| Compound | Case | Theory | Remark | Computed band gap of the thin slab before the reaction step (surface states included) [eV] | pre-reaction HOMO level of the slab relative to E_vac [eV] | Vacuum-aligned lowest empty level of the slab before the surface reaction [eV] | Computed HOMO–LUMO gap of the thin slab at the TS (including surface states) [eV] |
|---|---|---|---|---|---|---|---|
| amorphous SiO2 with 4.1 OH per nm² | reaction O-H* + O-Ti(OEt)3* → (O)2Ti(OEt)2* + EtOH (later ligand exchange; following O-H* + Ti(OEt)4 → O-Ti(OEt)3* + EtOH; the grafted Ti is bonded to one O of the surface), 1.45 nm² cell | HSE06-D3(BJ)//r2SCAN+rVV10 | one patch of a glass that a learned potential made | 5.91 | -7.81 | -1.89 | 5.43 |